With DFT (LDA), we obtain for MnCoGe in P63/mmc a magnetic moment per atom of 1.0 μB per atom. In experiments on it, the saturation moment per atom is 0.92 μB (Ni2In type, approximate). With rev-vdW-DF2, we obtain for a 2D form of monoclinic SnGeSeTe in #6 (layer count 1) a theoretical smallest direct gap of 0.771 eV. Calculations on S-site Se (Se_S) in spinel Co3S4 (with 12.5% selenium) with WC yield a DOS within ~0.4 eV of EF of 0.619 states/eV per atom. Calculations on monoclinic BiSbN2F2 in #15 with PBE+D3(BJ) (remark: without LO-TO splitting) yield a highest phonon wavenumber at q = 0 (without LO–TO splitting) of 659 cm^-1. Calculations on the (11-20) trigonal Cd2SeTe surface in #156 (6.7 Å thick film) with HSE06@PBE yield a theoretical Eg of 2.4 eV. Calculations on the (10-10) hcp Hf surface (8.3 Å thick film) with DFT (r2SCAN) (remark: doubtful: it includes the strain energy of another functional's geometry) yield a surface energy of 2.1 J/m^2. Calculations on the (010) surface of LiTaO3 in Cmcm (15.0 Å film) with PW91 (remark: doubtful: it includes the strain energy of another functional's geometry) yield a surface energy of 3.0 J/m^2. With rev-vdW-DF2, we obtain for a 2D form of monoclinic SnGeBi4Te8 in #12 (layer count 1) an average distance from each atom to its closest neighbor of 3.056 Å, a vertical distance between the top and bottom atoms of 11.22 Å, a unit cell dimension a of 4.372 Å and a unit cell dimension b of 7.588 Å.